DFT results

bare TiN(100) slab, (cyclopentadienyl)indium adsorbed on a full inhibitor layer of butanethiol (bound by BuSH → C4H9S* + ½ H2; 5.6 per nm²), slab cell with a surface area of 1.78 nm² by r2SCAN+rVV10 (remark: not checked against measurements; the reference layer relaxed to a lower form) -> non-dissociative adsorption energy (negative if bound) -0.27 eV
HfO2 (amorphous, 6.7 surface F per nm²), HfCl4 adsorbed on a full inhibitor layer of aniline (bound by aniline → aniline*; 3.3 per nm²), slab cell with a surface area of 1.19 nm² by r2SCAN+rVV10 (remark: not checked against measurements; one patch of a glass that a learned potential made; the slab has a lower form) -> non-dissociative adsorption energy (negative if bound) -0.55 eV